DFT results

Au-Cu-In compound Au<sub>9</sub>CuIn<sub>2</sub> (space group P4/mmm, #123), neutral Au self-interstitial, supercell of 24 atoms; r2SCAN; density of states within about 0.4 eV of the Fermi level: 0.291 states/eV per atom